First-principles data

Formula & Theory & Remark & Threshold shift [V] & Added thickness [Å] & Energy per cation from its crystalline oxide [eV] \\
\hline
amorphous SiO2/largely crystalline HfO2 with a layer of Ca-Sc oxide containing 50% Ca and 50% Sc & r²SCAN & a learned potential made the glass & -0.496 & 2.023 & -0.313 \\